r2SCAN predicts that CuNiGe4 [R-3m] has an electronic DOS in a window of about ±0.2 eV centered on the Fermi energy of 0.325 states/eV per atom.